First-principles data

Formula	Symmetry	Method	Remark	E_f [eV atom⁻¹]
triclinic AgAlSe₃SiTe	P1	MACE-MPA-0 (machine-learned potential)	-	-0.46
LaPtAu3	Imm2	r²SCAN	-	-0.63
tetragonal C₃N₄Nb₃Ti₄	I4mm	LAK	doubtful: it includes the strain energy of another functional's geometry	-1.25
cubic Ba₂NbO₆Ta	Fm3̄m	LDA	-	-3.30
orthorhombic Br₁₀Cl₂CsIr₂Rb₃	Pmm2	PET-OMat-S (machine-learned potential)	-	-1.16
orthorhombic As₂SSc₃	Immm	SevenNet-l3i5 (machine-learned potential)	-	-1.57
orthorhombic Cd₂CuMgO₄	Cmmm	HSE06	doubtful: it includes the strain energy of another functional's geometry	-1.28
monoclinic lanthanum tantalate	-	PBEsol	-	-3.30
orthorhombic AlCCo₂Y	Cmcm	LDA	doubtful: it includes the strain energy of another functional's geometry	-0.42
monoclinic Cd₃Cl₂O₂	P2₁/c	LDA	doubtful: it includes the strain energy of another functional's geometry	-1.24
PbSnS2	P21/c	rVV10	-	-0.65
trigonal O₆Rh₂Sr	P3̄1m	r²SCAN	-	-1.32
tetragonal Cu₁₅In₄	P4/mmm	OFR2	doubtful: it includes the strain energy of another functional's geometry	0.07
tetragonal AlBa₂Zn₇	P4̄m2	PBEsol	-	-0.17
rhombohedral Bi₃Ir₄SbSe₄	R3	PET-MAD-S 1.6 (machine-learned potential)	-	-0.38
orthorhombic Ca₂Pb₄Se₃Te₃	Pmmm	r2SCAN-L	doubtful: it includes the strain energy of another functional's geometry	-1.02
orthorhombic CdHg₂S₃	Cmc2₁	r²SCAN	-	-0.42
Ta3W5	P4/mmm	PET-MAD-S 1.6 (machine-learned potential)	-	-0.08
orthorhombic AuCuSn₈	C222	PET-OMAD-S (machine-learned potential)	-	-0.06
rhombohedral Cl₆NbRb	R3̄	HSE06	-	-1.58
hexagonal PPdSr	P6₃/mmc	PBEsol	-	-1.04
monoclinic GeNiTa₂	P2₁/m	r²SCAN	-	-0.34
thortveitite-type cobalt pyrophosphate	-	r²SCAN	-	-2.04
Zr5C4N	Immm	HSE06	doubtful: it includes the strain energy of another functional's geometry	-1.23